Computed values

At the PBEsol level, Cu2NiMoO6 [R3] shows a density of states within about 0.2 eV of the Fermi level of 0.582 states/eV per atom.

According to GW (G₀W₀@r2SCAN), CsAuSe2 [P4/mbm] has a computed band gap of 2.3 eV.

At the vdW-DF-C09 level, N [P42/mnm, No. 136] shows a volume of 18 Å³ per atom.

At the HSE06+D3(BJ) level, C16H11ClO [P1] (+2.25% uniaxial strain along [010], other dimensions held) shows a computed band gap of 3.1 eV.

According to HSE06+BSE, CsHgGaF6 [P312] (+4.5% shear strain between [11-20] and [1-100]) has a binding energy of the lowest direct exciton of 2.057 eV, an energy of the lowest bright exciton of 3.756 eV and a refractive index at 589 nm with excitons of 1.570.

According to PBEsol, IrNi4Ag [P3m1, No. 156] has an elastic constant C13 of 134.8 GPa, an elastic constant C33 of 333.2 GPa, an elastic constant C44 of 51.49 GPa, a largest spin moment on one atom of 0.714 μB, a Poisson's ratio (Hill average) of 0.345 and a longitudinal speed of sound in a polycrystal of 5.135 km/s.

According to MACE-MPA-0 (machine-learned potential), TiMnRh2 [P4/mmm, No. 123] (remark: not the ground state) has an elastic constant C44 of 102.7 GPa, a Poisson's ratio (Hill average) of 0.365, a longitudinal speed of sound in a polycrystal of 5.489 km/s, a transverse speed of sound in a polycrystal of 2.528 km/s and an elastic Debye temperature of 348.4 K.

At the MACE-MPA-0 (machine-learned potential) level, MgZnPI [Pmm2, No. 25] shows a volume of 29 Å³ per atom.

Experiment gives Na3AlF6 (cryolite, P21/c) at ambient pressure a density of 2.948 g/cm³. At the HSE06 level, Na3AlF6 [I4/mmm, No. 139] (pressure: 15 GPa) shows a lattice constant a of 5.564 Å, a lattice constant c of 7.540 Å, a density of 2.987 g/cm³, a mean distance to the nearest neighbour of 1.846 Å, a shortest distance from Na to its first shell of neighbours of 1.963 Å and a longest distance from Na to its first shell of neighbours of 2.169 Å.

According to r2SCAN, Hg2Zn3Se3Te2 [Cm, No. 8] has a mean electron effective mass of 0.05 electron masses.

According to r2SCAN, Sn2Ge2Si3 [R3m, No. 160] has a volume of 25 Å³ per atom.

According to DD-RSH-CAM, HfW2O8 [P-3m1, No. 164] (biaxial ε_∥ = +2%, (0001) plane) has a computed band gap of 6.5 eV.

According to PBEsol, CaFeSi2 [Cmcm, No. 63] (pressure: 5 GPa) has a lattice constant a of 4.059 Å, a lattice constant b of 16.32 Å, a lattice constant c of 3.828 Å, a density of 3.983 g/cm³, a mean distance to the nearest neighbour of 2.423 Å and a shortest distance from Fe to its first shell of neighbours of 2.231 Å.

According to r2SCAN, Cu6MoO8 [Pm-3, No. 200] (-3.6% uniaxial deformation along [110]) has a density of states within about 0.4 eV of the Fermi level of 0.727 states/eV per atom, an energy relative to the unstrained cell of 1.395 meV/atom and a uniaxial stress, positive in tension of -1.153 GPa.

At the PBEsol level, BaCu2O3 [Cmmm, No. 65] shows a formation energy of -1.3 eV per atom.

At the MACE-MPA-0 (machine-learned potential) level, NbSeS [P3m1, No. 156] (remark: doubtful: it includes the strain energy of another functional's geometry) shows an energy relative to the P-3m1 order with 25% unlike pairs of 0.417 meV/atom.